- hexagonal Sc-Pd-Sn compound ScPdSn in No. 186: PET-MAD-S 1.6 (machine-learned potential) ΔEf -0.9 eV/atom
- rhombohedral RbCO3 in No. 167: PBEsol ΔEf -1.4 eV/atom
- rhombohedral ZrTi3S8 (zirconium titanium sulfide) in No. 166: SevenNet-0 (machine-learned potential) ΔEf -1.3 eV/atom
- Fe10SiGe in C2/m: HSE06 (remark: doubtful) ΔEf -0.1 eV/atom
- rhombohedral In6AlP6Sb in No. 160: LDA (remark: doubtful: it includes the strain energy of another functional's geometry) ΔEf -0.2 eV/atom
- orthorhombic In4P3As in No. 38: r2SCAN ΔEf -0.4 eV/atom
- MgHg2S3 in P3m1: r2SCAN+rVV10 (remark: doubtful: it includes the strain energy of another functional's geometry) ΔEf -0.7 eV/atom
- orthorhombic Li-Cu compound Li3Cu in No. 25: HSE06 ΔEf 0.0 eV/atom
- tetragonal Fe4AlGa3Ge4 (iron aluminum gallium germanide) in No. 107: PBEsol ΔEf -0.2 eV/atom
- RbIrS2 in R-3m: vdW-DF-cx ΔEf -0.9 eV/atom
- monoclinic ZnCdO4 (zinc cadmium oxide) in No. 14: MACE-MPA-0 (machine-learned potential) ΔEf -0.8 eV/atom
- trigonal Zr5TiN6 (zirconium titanium nitride) in No. 164: LDA (remark: doubtful: it includes the strain energy of another functional's geometry) ΔEf -2.2 eV/atom
- trigonal FeGa2O4 (iron gallium oxide) in No. 164: rVV10 ΔEf -1.6 eV/atom
- tetragonal Ta2Mo2GeSi in No. 99: SevenNet-0 (machine-learned potential) ΔEf -0.5 eV/atom
- tetragonal BaZrN2 (barium zirconium nitride) in No. 129: PBEsol ΔEf -1.4 eV/atom
- monoclinic In2TaNbO8 (indium tantalum niobium oxide) in No. 3: PBEsol ΔEf -2.4 eV/atom
- trigonal In7Sb2 (indium antimonide) in No. 162: PET-OMat-S (machine-learned potential) ΔEf 0.0 eV/atom
- Zr2AlSiGe in Imm2: r2SCAN ΔEf -0.7 eV/atom
- monoclinic barium diazenide in No. 15: PET-OMat-S (machine-learned potential) ΔEf -0.6 eV/atom; vs experimental value: formation enthalpy = -41 kcal/mol (298 K)
- monoclinic In2HgTe2 (indium mercury telluride) in No. 11: AM05 (remark: doubtful: it includes the strain energy of another functional's geometry) ΔEf -0.2 eV/atom
- trigonal GdSc3In2N6 (gadolinium scandium indium nitride) in No. 156: PET-OMat-S (machine-learned potential) ΔEf -1.1 eV/atom
- orthorhombic Ca4SSe3 in No. 47: r2SCAN ΔEf -2.4 eV/atom
- Cd2HgMgS4 in Pmm2: MS-B86bl ΔEf -0.7 eV/atom
- tetragonal Rb2SeBr4 in No. 139: PBEsol ΔEf -1.2 eV/atom